Relaxed structures from a DFT study of these cases, among others:
- the reaction HF(g) → HF(surface, split or whole) on a rearranged form of fluorinated rutile TiO2(110), with terminal F and bridging F, after adsorbing 0.9 HF per nm²
- the removal of one surface atom as TiF4(g) on a rearranged form of fluorinated rutile TiO2(110), with terminal F and bridging F, after adsorbing 0.9 HF per nm²
- the reaction HF(g) → HF(surface, split or whole) on a rearranged form of fluorinated rutile TiO2(110), with terminal F and bridging F, after adsorbing 1.7 HF per nm²
- the removal of one surface atom as TiF4(g) on a rearranged form of fluorinated rutile TiO2(110), with terminal F and bridging F, after adsorbing 1.7 HF per nm²
- the removal of one surface atom as H2O(g) on a rearranged form of fluorinated rutile TiO2(110), with terminal F and bridging F, after adsorbing 1.7 HF per nm²
- the reaction HF(g) → HF(surface, split or whole) on a rearranged form of fluorinated rutile TiO2(110), with terminal F and bridging F, after adsorbing 3.5 HF per nm²
- the removal of one surface atom as TiF4(g) on a rearranged form of fluorinated rutile TiO2(110), with terminal F and bridging F, after adsorbing 3.5 HF per nm²
- the removal of one surface atom as H2O(g) on a rearranged form of fluorinated rutile TiO2(110), with terminal F and bridging F, after adsorbing 3.5 HF per nm²

They can include metastable forms and reference structures, such as a clean host or a free molecule. Learned potentials proposed many of the starting structures, and made any amorphous part.

The starting surface (F12H12O72Ti36), relaxed in r2SCAN+rVV10 with the first 54 atoms held:
132
Lattice="10.9719 0 0 3.3121 10.4601 0 0 0 30" pbc="T T F"
H 0.694 0.504 2
H 3.074 2.247 2
H 5.455 3.991 2
H 7.835 5.734 2
H 10.216 7.477 2
H 12.597 9.221 2
H 6.2 1.511 2.433
O 2.484 1.582 2.391
O 4.865 3.325 2.391
H 8.581 3.255 2.433
H 10.962 4.998 2.433
O 7.245 5.068 2.391
H 2.371 6.741 2.433
O 9.626 6.812 2.391
H 4.751 8.485 2.433
O 12.007 8.555 2.391
H 7.132 10.228 2.433
O 3.415 10.299 2.391
O 6.676 0.872 3.001
O 9.057 2.615 3.001
O 11.438 4.358 3.001
O 2.846 6.102 3.001
O 5.227 7.845 3.001
O 7.608 9.588 3.001
Ti 0 0 4.27
Ti 5.486 0 4.27
O 9.032 0.152 4.27
O 4.321 1.591 4.27
Ti 2.381 1.743 4.27
Ti 7.867 1.743 4.27
O 11.413 1.895 4.27
O 6.701 3.335 4.27
Ti 4.761 3.487 4.27
Ti 10.247 3.487 4.27
O 2.821 3.639 4.27
O 9.082 5.078 4.27
Ti 1.656 5.23 4.27
Ti 7.142 5.23 4.27
O 5.202 5.382 4.27
O 11.463 6.821 4.27
Ti 4.037 6.973 4.27
Ti 9.523 6.973 4.27
O 7.583 7.125 4.27
O 2.871 8.565 4.27
Ti 6.417 8.717 4.27
Ti 11.903 8.717 4.27
O 9.963 8.869 4.27
O 5.252 10.308 4.27
O 6.676 0.872 5.538
O 9.057 2.615 5.538
O 11.438 4.358 5.538
O 2.846 6.102 5.538
O 5.227 7.845 5.538
O 7.608 9.588 5.538
O 2.406 1.723 6.295
O 4.793 3.466 6.281
O 7.173 5.209 6.304
O 9.537 6.949 6.294
O 11.922 8.699 6.28
O 3.349 10.453 6.286
Ti 3.571 2.613 7.437
O 8.629 0.705 7.493
Ti 6.7 0.852 7.492
O 11.018 2.458 7.529
O 2.428 4.199 7.512
Ti 6.03 4.379 7.513
O 4.796 5.94 7.516
Ti 2.867 6.099 7.524
O 11.907 6.244 7.542
O 7.172 7.668 7.496
Ti 5.27 7.827 7.534
Ti 10.689 7.778 7.456
O 3.306 7.977 7.545
O 9.574 9.441 7.531
Ti 13.157 9.611 7.464
O 5.67 9.717 7.535
O 4.774 1.013 7.569
Ti 9.071 2.597 7.631
O 7.136 2.747 7.555
Ti 11.441 4.326 7.557
O 9.521 4.491 7.575
Ti 7.643 9.596 7.598
Ti 1.194 0.825 7.654
Ti 8.34 6.098 7.7
O 2.397 1.736 8.839
O 4.754 3.496 8.814
O 7.139 5.231 8.849
O 9.551 6.995 8.846
O 11.929 8.707 8.797
O 14.266 10.454 8.824
O 7.536 9.45 9.449
F 6.847 0.885 9.455
O 9.106 2.547 9.535
O 11.498 4.339 9.508
O 2.895 6.064 9.522
O 5.274 7.791 9.537
Ti 4.785 3.402 10.638
Ti 12.007 8.64 10.553
O 4.33 1.579 10.724
Ti 1.652 5.159 10.694
Ti 4.131 6.92 10.744
Ti 6.583 8.756 10.732
Ti 2.41 1.703 10.753
O 6.72 3.297 10.766
O 9.121 5.043 10.833
O 11.536 6.793 10.846
O 2.891 8.498 10.839
O 5.247 10.242 10.785
O 8.996 0.035 10.943
O 11.446 1.859 10.913
Ti 10.132 3.316 10.889
O 2.822 3.618 10.867
O 5.209 5.351 10.89
O 7.623 7.12 10.897
F 10.089 8.809 10.893
Ti 7.136 5.147 11.009
Ti 9.536 6.857 10.972
Ti 3.358 10.414 11.035
Ti 7.805 1.599 11.053
O 9.023 2.543 12.049
F 11.447 4.339 12.025
F 2.881 6.075 12.015
F 5.233 7.821 12.032
O 6.568 0.947 12.204
F 7.545 9.709 12.16
F 2.8 1.442 12.648
Ti 4.83 1.08 12.673
F 4.905 2.988 12.69
F 9.627 6.985 12.723
F 7.194 5.127 12.757
F 3.357 10.363 12.784
F 4.805 0.779 14.389

The starting surface (F12H12O72Ti36), relaxed in r2SCAN+rVV10 with the first 54 atoms held:
132
Lattice="10.9719 0 0 3.3121 10.4601 0 0 0 30" pbc="T T F"
H 0.694 0.504 2
H 3.074 2.247 2
H 5.455 3.991 2
H 7.835 5.734 2
H 10.216 7.477 2
H 12.597 9.221 2
H 6.2 1.511 2.433
O 2.484 1.582 2.391
O 4.865 3.325 2.391
H 8.581 3.255 2.433
H 10.962 4.998 2.433
O 7.245 5.068 2.391
H 2.371 6.741 2.433
O 9.626 6.812 2.391
H 4.751 8.485 2.433
O 12.007 8.555 2.391
H 7.132 10.228 2.433
O 3.415 10.299 2.391
O 6.676 0.872 3.001
O 9.057 2.615 3.001
O 11.438 4.358 3.001
O 2.846 6.102 3.001
O 5.227 7.845 3.001
O 7.608 9.588 3.001
Ti 0 0 4.27
Ti 5.486 0 4.27
O 9.032 0.152 4.27
O 4.321 1.591 4.27
Ti 2.381 1.743 4.27
Ti 7.867 1.743 4.27
O 11.413 1.895 4.27
O 6.701 3.335 4.27
Ti 4.761 3.487 4.27
Ti 10.247 3.487 4.27
O 2.821 3.639 4.27
O 9.082 5.078 4.27
Ti 1.656 5.23 4.27
Ti 7.142 5.23 4.27
O 5.202 5.382 4.27
O 11.463 6.821 4.27
Ti 4.037 6.973 4.27
Ti 9.523 6.973 4.27
O 7.583 7.125 4.27
O 2.871 8.565 4.27
Ti 6.417 8.717 4.27
Ti 11.903 8.717 4.27
O 9.963 8.869 4.27
O 5.252 10.308 4.27
O 6.676 0.872 5.538
O 9.057 2.615 5.538
O 11.438 4.358 5.538
O 2.846 6.102 5.538
O 5.227 7.845 5.538
O 7.608 9.588 5.538
O 2.406 1.733 6.28
O 4.787 3.477 6.279
O 7.167 5.22 6.28
O 9.548 6.963 6.279
O 11.928 8.706 6.279
O 3.337 10.45 6.279
O 8.62 0.722 7.528
Ti 6.679 0.851 7.498
O 4.762 0.997 7.545
O 11.001 2.465 7.528
Ti 9.059 2.598 7.498
O 7.142 2.741 7.545
O 2.41 4.208 7.528
Ti 11.442 4.338 7.499
O 9.522 4.483 7.545
O 4.79 5.952 7.529
Ti 2.849 6.082 7.497
O 11.904 6.227 7.545
O 7.17 7.695 7.528
Ti 5.229 7.826 7.499
O 3.312 7.971 7.545
O 9.551 9.438 7.529
Ti 7.611 9.569 7.498
O 5.693 9.714 7.544
Ti 1.165 0.829 7.572
Ti 3.546 2.572 7.572
Ti 5.926 4.315 7.572
Ti 8.306 6.059 7.573
Ti 10.688 7.801 7.571
Ti 13.068 9.547 7.572
O 2.398 1.734 8.82
O 4.777 3.478 8.819
O 7.158 5.221 8.82
O 9.539 6.963 8.819
O 11.92 8.708 8.819
O 3.329 10.451 8.819
O 6.699 0.851 9.521
O 9.078 2.594 9.521
O 11.461 4.338 9.52
O 2.868 6.08 9.521
O 5.25 7.824 9.521
O 7.629 9.568 9.521
Ti 7.935 1.655 10.716
Ti 10.313 3.402 10.708
Ti 1.724 5.144 10.716
Ti 4.104 6.886 10.709
Ti 6.484 8.631 10.716
Ti 8.866 10.372 10.71
O 9.034 0.161 10.779
O 4.361 1.548 10.797
O 11.415 1.905 10.777
O 6.742 3.291 10.796
O 2.823 3.648 10.778
O 9.124 5.034 10.795
O 5.205 5.392 10.778
O 11.504 6.777 10.796
O 7.585 7.135 10.779
O 2.914 8.521 10.795
O 9.964 8.877 10.779
O 5.293 10.264 10.796
Ti 2.443 1.673 10.9
Ti 4.825 3.413 10.901
Ti 7.203 5.158 10.9
Ti 9.583 6.902 10.902
Ti 11.969 8.642 10.9
Ti 3.376 10.39 10.901
F 6.699 0.853 12.019
F 9.079 2.596 12.019
F 11.458 4.339 12.018
F 2.87 6.083 12.019
F 5.249 7.826 12.019
F 7.63 9.571 12.019
F 10.972 0.015 12.653
F 2.38 1.758 12.652
F 4.76 3.502 12.653
F 7.141 5.244 12.652
F 9.523 6.986 12.654
F 11.904 8.731 12.651

The surface at one coverage (F13H13O72Ti36), relaxed in r2SCAN+rVV10 with the first 54 atoms held:
134
Lattice="10.9719 0 0 3.3121 10.4601 0 0 0 30" pbc="T T F"
H 0.694 0.504 2
H 3.074 2.247 2
H 5.455 3.991 2
H 7.835 5.734 2
H 10.216 7.477 2
H 12.597 9.221 2
H 6.2 1.511 2.433
O 2.484 1.582 2.391
O 4.865 3.325 2.391
H 8.581 3.255 2.433
H 10.962 4.998 2.433
O 7.245 5.068 2.391
H 2.371 6.741 2.433
O 9.626 6.812 2.391
H 4.751 8.485 2.433
O 12.007 8.555 2.391
H 7.132 10.228 2.433
O 3.415 10.299 2.391
O 6.676 0.872 3.001
O 9.057 2.615 3.001
O 11.438 4.358 3.001
O 2.846 6.102 3.001
O 5.227 7.845 3.001
O 7.608 9.588 3.001
Ti 0 0 4.27
Ti 5.486 0 4.27
O 9.032 0.152 4.27
O 4.321 1.591 4.27
Ti 2.381 1.743 4.27
Ti 7.867 1.743 4.27
O 11.413 1.895 4.27
O 6.701 3.335 4.27
Ti 4.761 3.487 4.27
Ti 10.247 3.487 4.27
O 2.821 3.639 4.27
O 9.082 5.078 4.27
Ti 1.656 5.23 4.27
Ti 7.142 5.23 4.27
O 5.202 5.382 4.27
O 11.463 6.821 4.27
Ti 4.037 6.973 4.27
Ti 9.523 6.973 4.27
O 7.583 7.125 4.27
O 2.871 8.565 4.27
Ti 6.417 8.717 4.27
Ti 11.903 8.717 4.27
O 9.963 8.869 4.27
O 5.252 10.308 4.27
O 6.676 0.872 5.538
O 9.057 2.615 5.538
O 11.438 4.358 5.538
O 2.846 6.102 5.538
O 5.227 7.845 5.538
O 7.608 9.588 5.538
O 2.41 1.723 6.279
O 4.792 3.462 6.276
O 7.175 5.204 6.284
O 9.558 6.959 6.296
O 11.929 8.696 6.296
O 3.332 10.44 6.29
Ti 3.582 2.611 7.43
O 8.627 0.712 7.504
Ti 6.695 0.861 7.471
O 11.019 2.458 7.509
O 2.424 4.196 7.511
Ti 11.453 4.339 7.52
Ti 6.053 4.401 7.531
O 4.801 5.939 7.507
Ti 2.884 6.093 7.532
O 7.172 7.67 7.482
Ti 5.275 7.841 7.517
O 9.572 9.448 7.532
O 5.676 9.714 7.528
Ti 1.15 0.799 7.551
O 4.773 1.014 7.566
Ti 9.078 2.586 7.572
O 7.141 2.746 7.551
O 9.528 4.487 7.561
Ti 8.401 6.13 7.605
O 11.911 6.229 7.568
Ti 10.758 7.833 7.56
O 3.312 7.969 7.564
Ti 7.65 9.588 7.596
Ti 13.095 9.555 7.618
O 0.006 0.008 8.832
O 2.398 1.739 8.822
O 4.753 3.506 8.808
O 7.149 5.231 8.832
O 9.53 6.981 8.834
O 11.917 8.714 8.839
O 7.547 9.44 9.449
F 6.816 0.878 9.455
O 9.129 2.544 9.52
O 11.496 4.298 9.519
O 2.921 6.048 9.529
O 5.293 7.79 9.534
Ti 4.793 3.425 10.63
O 4.35 1.585 10.716
Ti 2.441 1.708 10.676
O 6.73 3.273 10.718
Ti 10.229 3.376 10.684
Ti 1.681 5.192 10.735
Ti 4.138 6.962 10.723
Ti 6.603 8.757 10.738
O 9.149 5.026 10.75
O 11.532 6.75 10.762
O 2.92 8.511 10.799
F 10.031 8.778 10.787
O 5.278 10.251 10.773
O 9.023 0.128 10.874
O 11.453 1.879 10.891
O 2.838 3.622 10.862
Ti 7.146 5.161 10.917
O 5.232 5.354 10.908
Ti 9.558 6.848 10.923
O 7.613 7.096 10.9
Ti 12.01 8.662 10.93
Ti 7.752 1.568 11.002
Ti 3.389 10.444 10.98
F 11.461 4.349 12.016
F 2.874 6.085 12.019
F 5.241 7.827 12.031
O 9.018 2.63 12.095
O 6.579 0.954 12.177
F 7.571 9.709 12.164
F 2.84 1.435 12.644
Ti 4.798 1.094 12.671
F 4.933 2.992 12.688
F 7.35 4.946 12.679
F 9.632 6.915 12.675
F 11.893 8.632 12.678
F 3.361 10.382 12.731
H 8.646 3.228 12.764
F 4.843 0.81 14.388

The surface at one coverage (F14H14O72Ti36), relaxed in r2SCAN+rVV10 with the first 54 atoms held:
136
Lattice="10.9719 0 0 3.3121 10.4601 0 0 0 30" pbc="T T F"
H 0.694 0.504 2
H 3.074 2.247 2
H 5.455 3.991 2
H 7.835 5.734 2
H 10.216 7.477 2
H 12.597 9.221 2
H 6.2 1.511 2.433
O 2.484 1.582 2.391
O 4.865 3.325 2.391
H 8.581 3.255 2.433
H 10.962 4.998 2.433
O 7.245 5.068 2.391
H 2.371 6.741 2.433
O 9.626 6.812 2.391
H 4.751 8.485 2.433
O 12.007 8.555 2.391
H 7.132 10.228 2.433
O 3.415 10.299 2.391
O 6.676 0.872 3.001
O 9.057 2.615 3.001
O 11.438 4.358 3.001
O 2.846 6.102 3.001
O 5.227 7.845 3.001
O 7.608 9.588 3.001
Ti 0 0 4.27
Ti 5.486 0 4.27
O 9.032 0.152 4.27
O 4.321 1.591 4.27
Ti 2.381 1.743 4.27
Ti 7.867 1.743 4.27
O 11.413 1.895 4.27
O 6.701 3.335 4.27
Ti 4.761 3.487 4.27
Ti 10.247 3.487 4.27
O 2.821 3.639 4.27
O 9.082 5.078 4.27
Ti 1.656 5.23 4.27
Ti 7.142 5.23 4.27
O 5.202 5.382 4.27
O 11.463 6.821 4.27
Ti 4.037 6.973 4.27
Ti 9.523 6.973 4.27
O 7.583 7.125 4.27
O 2.871 8.565 4.27
Ti 6.417 8.717 4.27
Ti 11.903 8.717 4.27
O 9.963 8.869 4.27
O 5.252 10.308 4.27
O 6.676 0.872 5.538
O 9.057 2.615 5.538
O 11.438 4.358 5.538
O 2.846 6.102 5.538
O 5.227 7.845 5.538
O 7.608 9.588 5.538
O 0.012 0.011 6.298
O 2.383 1.747 6.298
O 4.77 3.492 6.301
O 7.154 5.241 6.298
O 9.525 6.977 6.298
O 11.912 8.722 6.301
Ti 1.199 0.879 7.434
Ti 8.341 6.11 7.434
O 8.614 0.71 7.522
Ti 6.682 0.874 7.512
O 4.754 1.037 7.496
O 7.11 2.761 7.496
O 2.427 4.213 7.522
O 9.506 4.51 7.542
O 4.784 5.939 7.522
Ti 2.85 6.106 7.512
O 11.896 6.267 7.496
O 3.28 7.992 7.496
O 9.569 9.443 7.522
O 5.676 9.74 7.542
O 11.002 2.467 7.602
Ti 9.05 2.63 7.592
Ti 3.623 2.657 7.584
Ti 5.915 4.335 7.586
Ti 11.436 4.374 7.593
O 7.172 7.698 7.602
Ti 5.222 7.857 7.592
Ti 10.765 7.887 7.585
Ti 7.605 9.607 7.593
Ti 13.057 9.565 7.585
O 4.785 3.469 8.844
O 11.927 8.7 8.844
O 2.41 1.726 8.851
O 7.164 5.207 8.851
O 9.553 6.956 8.851
O 3.334 10.437 8.851
O 6.658 0.909 9.542
O 8.907 2.557 9.465
O 11.549 4.493 9.466
O 2.828 6.139 9.542
O 5.077 7.787 9.465
O 7.719 9.723 9.466
H 10.904 2.6 10.06
H 7.074 7.831 10.06
Ti 2.474 1.673 10.692
Ti 7.93 1.763 10.712
O 11.331 2.019 10.714
Ti 7.195 5.129 10.694
Ti 12.602 5.184 10.712
Ti 9.616 6.903 10.692
Ti 4.101 6.992 10.712
O 7.502 7.249 10.714
Ti 3.365 10.359 10.693
Ti 8.772 10.414 10.712
O 9.008 0.163 10.836
O 2.83 3.674 10.836
O 5.178 5.393 10.836
O 9.972 8.904 10.836
O 4.314 1.59 10.97
O 6.717 3.349 10.971
O 8.985 5.224 10.978
O 11.457 6.821 10.971
O 2.887 8.579 10.971
O 5.155 10.454 10.978
Ti 4.722 3.555 11.102
Ti 11.864 8.785 11.103
F 6.684 0.873 12.029
F 2.854 6.103 12.029
F 9.17 2.547 12.197
F 11.481 4.239 12.197
F 5.34 7.777 12.197
F 7.651 9.469 12.197
F 10.812 0.589 12.697
F 1.879 2.083 12.697
Ti 11.008 2.462 12.727
F 6.982 5.819 12.697
F 9.021 7.313 12.697
Ti 7.178 7.692 12.727
F 4.704 3.578 12.85
F 11.847 8.808 12.851
F 10.771 2.784 14.416
F 6.941 8.014 14.416

The surface at one coverage (F16H16O72Ti36), relaxed in r2SCAN+rVV10 with the first 54 atoms held:
140
Lattice="10.9719 0 0 3.3121 10.4601 0 0 0 30" pbc="T T F"
H 0.694 0.504 2
H 3.074 2.247 2
H 5.455 3.991 2
H 7.835 5.734 2
H 10.216 7.477 2
H 12.597 9.221 2
H 6.2 1.511 2.433
O 2.484 1.582 2.391
O 4.865 3.325 2.391
H 8.581 3.255 2.433
H 10.962 4.998 2.433
O 7.245 5.068 2.391
H 2.371 6.741 2.433
O 9.626 6.812 2.391
H 4.751 8.485 2.433
O 12.007 8.555 2.391
H 7.132 10.228 2.433
O 3.415 10.299 2.391
O 6.676 0.872 3.001
O 9.057 2.615 3.001
O 11.438 4.358 3.001
O 2.846 6.102 3.001
O 5.227 7.845 3.001
O 7.608 9.588 3.001
Ti 0 0 4.27
Ti 5.486 0 4.27
O 9.032 0.152 4.27
O 4.321 1.591 4.27
Ti 2.381 1.743 4.27
Ti 7.867 1.743 4.27
O 11.413 1.895 4.27
O 6.701 3.335 4.27
Ti 4.761 3.487 4.27
Ti 10.247 3.487 4.27
O 2.821 3.639 4.27
O 9.082 5.078 4.27
Ti 1.656 5.23 4.27
Ti 7.142 5.23 4.27
O 5.202 5.382 4.27
O 11.463 6.821 4.27
Ti 4.037 6.973 4.27
Ti 9.523 6.973 4.27
O 7.583 7.125 4.27
O 2.871 8.565 4.27
Ti 6.417 8.717 4.27
Ti 11.903 8.717 4.27
O 9.963 8.869 4.27
O 5.252 10.308 4.27
O 6.676 0.872 5.538
O 9.057 2.615 5.538
O 11.438 4.358 5.538
O 2.846 6.102 5.538
O 5.227 7.845 5.538
O 7.608 9.588 5.538
O 2.399 1.735 6.288
O 4.787 3.473 6.274
O 7.167 5.213 6.282
O 9.548 6.97 6.293
O 11.917 8.711 6.298
O 3.318 10.456 6.293
O 8.622 0.723 7.535
Ti 6.682 0.859 7.465
O 11.006 2.469 7.545
Ti 3.521 2.571 7.534
Ti 9.062 2.611 7.543
O 7.136 2.754 7.534
O 2.417 4.209 7.523
Ti 11.453 4.347 7.518
Ti 5.96 4.352 7.452
O 9.52 4.496 7.539
O 4.797 5.945 7.525
Ti 2.87 6.107 7.523
Ti 8.397 6.146 7.532
O 11.903 6.242 7.538
O 7.167 7.672 7.503
Ti 5.261 7.854 7.535
O 3.303 7.977 7.537
Ti 13.131 9.6 7.512
O 5.673 9.721 7.517
Ti 1.204 0.844 7.649
O 4.776 1.017 7.556
Ti 10.76 7.847 7.611
O 9.571 9.452 7.55
Ti 7.637 9.591 7.637
O 2.409 1.733 8.82
O 4.77 3.495 8.8
O 7.158 5.215 8.826
O 9.531 6.964 8.83
O 11.916 8.698 8.849
O 3.33 10.436 8.831
F 6.762 0.918 9.47
O 9.082 2.615 9.525
O 11.482 4.388 9.513
O 2.873 6.105 9.522
O 5.25 7.849 9.525
O 7.527 9.49 9.472
O 9.008 0.159 10.734
O 11.437 1.906 10.747
O 6.725 3.297 10.718
Ti 4.8 3.366 10.654
Ti 10.314 3.386 10.681
Ti 1.719 5.214 10.732
Ti 7.158 5.18 10.678
Ti 4.178 6.941 10.713
F 9.974 8.812 10.709
O 4.308 1.649 10.834
Ti 7.905 1.646 10.836
O 2.831 3.683 10.834
O 9.11 5.067 10.831
O 5.225 5.406 10.804
O 11.502 6.8 10.849
O 7.573 7.082 10.842
Ti 11.992 8.66 10.825
Ti 6.6 8.798 10.797
Ti 9.516 6.88 10.919
O 2.871 8.544 10.859
O 5.279 10.281 10.866
Ti 3.387 10.447 10.923
Ti 2.495 1.725 11.003
O 9.146 2.61 12.018
F 11.46 4.351 12.014
F 2.883 6.108 12.026
F 5.213 7.825 12.041
F 6.953 1.217 12.306
F 7.494 9.389 12.285
F 11.638 8.913 12.635
F 10.879 0.088 12.673
F 4.927 3.519 12.727
F 9.51 7.118 12.682
F 2.361 1.779 12.755
F 7.056 4.882 12.75
H 8.943 2.806 12.958
H 8.722 9.463 13.216
H 10.351 9.348 13.357
O 9.503 9.66 13.818
H 6.224 0.176 13.932
Ti 6.331 3.557 13.986
F 8.059 3.143 14.298
F 5.803 1.938 14.556
F 5.819 4.605 15.259

The surface at one coverage (F18H18O72Ti36), relaxed in r2SCAN+rVV10 with the first 54 atoms held:
144
Lattice="10.9719 0 0 3.3121 10.4601 0 0 0 30" pbc="T T F"
H 0.694 0.504 2
H 3.074 2.247 2
H 5.455 3.991 2
H 7.835 5.734 2
H 10.216 7.477 2
H 12.597 9.221 2
H 6.2 1.511 2.433
O 2.484 1.582 2.391
O 4.865 3.325 2.391
H 8.581 3.255 2.433
H 10.962 4.998 2.433
O 7.245 5.068 2.391
H 2.371 6.741 2.433
O 9.626 6.812 2.391
H 4.751 8.485 2.433
O 12.007 8.555 2.391
H 7.132 10.228 2.433
O 3.415 10.299 2.391
O 6.676 0.872 3.001
O 9.057 2.615 3.001
O 11.438 4.358 3.001
O 2.846 6.102 3.001
O 5.227 7.845 3.001
O 7.608 9.588 3.001
Ti 0 0 4.27
Ti 5.486 0 4.27
O 9.032 0.152 4.27
O 4.321 1.591 4.27
Ti 2.381 1.743 4.27
Ti 7.867 1.743 4.27
O 11.413 1.895 4.27
O 6.701 3.335 4.27
Ti 4.761 3.487 4.27
Ti 10.247 3.487 4.27
O 2.821 3.639 4.27
O 9.082 5.078 4.27
Ti 1.656 5.23 4.27
Ti 7.142 5.23 4.27
O 5.202 5.382 4.27
O 11.463 6.821 4.27
Ti 4.037 6.973 4.27
Ti 9.523 6.973 4.27
O 7.583 7.125 4.27
O 2.871 8.565 4.27
Ti 6.417 8.717 4.27
Ti 11.903 8.717 4.27
O 9.963 8.869 4.27
O 5.252 10.308 4.27
O 6.676 0.872 5.538
O 9.057 2.615 5.538
O 11.438 4.358 5.538
O 2.846 6.102 5.538
O 5.227 7.845 5.538
O 7.608 9.588 5.538
O 2.388 1.726 6.302
O 4.79 3.467 6.298
O 7.172 5.229 6.297
O 9.53 6.957 6.302
O 11.932 8.697 6.298
O 3.342 10.459 6.297
O 8.627 0.715 7.513
O 4.754 1.014 7.522
O 11.009 2.451 7.527
Ti 3.566 2.582 7.525
O 7.135 2.754 7.532
O 2.419 4.201 7.507
Ti 5.985 4.359 7.48
O 9.51 4.496 7.545
O 4.798 5.945 7.513
O 11.896 6.244 7.522
O 7.179 7.681 7.527
Ti 10.708 7.812 7.521
O 3.305 7.984 7.532
O 9.561 9.431 7.506
Ti 13.127 9.589 7.484
O 5.68 9.726 7.545
Ti 1.23 0.85 7.583
Ti 6.681 0.874 7.566
Ti 9.075 2.589 7.561
Ti 11.46 4.332 7.557
Ti 2.851 6.104 7.566
Ti 8.372 6.08 7.587
Ti 5.245 7.818 7.561
Ti 7.63 9.562 7.557
O 2.412 1.748 8.838
O 4.77 3.492 8.805
O 7.137 5.218 8.836
O 9.554 6.978 8.838
O 11.912 8.722 8.805
O 14.278 10.448 8.836
O 6.695 0.839 9.51
O 9.07 2.581 9.502
O 11.473 4.346 9.477
O 2.866 6.069 9.51
O 5.24 7.811 9.502
O 7.643 9.576 9.477
H 4.612 3.765 9.724
H 11.752 8.994 9.724
Ti 1.748 5.106 10.668
O 9.097 5.059 10.738
O 5.267 10.29 10.737
Ti 8.89 10.336 10.668
Ti 10.908 0.039 10.764
F 4.275 1.413 10.832
Ti 2.357 1.813 10.837
O 11.44 1.88 10.794
F 6.858 3.336 10.817
Ti 10.12 3.536 10.809
Ti 7.078 5.269 10.764
F 11.417 6.643 10.832
Ti 9.499 7.043 10.837
O 7.61 7.11 10.795
F 3.028 8.566 10.817
Ti 6.29 8.766 10.809
O 9.092 0.205 10.859
Ti 8.025 1.652 10.882
O 2.712 3.606 10.871
O 5.262 5.434 10.858
Ti 4.195 6.882 10.882
O 9.854 8.836 10.871
F 6.632 0.899 12.016
O 9.074 2.639 12.012
F 11.417 4.373 12.01
F 2.802 6.129 12.016
O 5.244 7.869 12.012
F 7.587 9.603 12.01
F 0.153 0.027 12.717
F 2.352 1.539 12.721
F 7.295 5.258 12.718
F 9.494 6.769 12.721
H 9.046 3.617 13.457
H 5.216 8.847 13.457
F 11.278 2.478 14.046
F 7.448 7.708 14.046
O 9.243 4.299 14.132
O 5.412 9.529 14.132
Ti 1.099 0.892 14.285
Ti 8.242 6.123 14.286
H 10.131 4.106 14.46
H 6.301 9.337 14.459
F 10.876 0.231 15.372
F 2.385 1.321 15.392
F 7.049 5.462 15.375
F 9.53 6.552 15.392
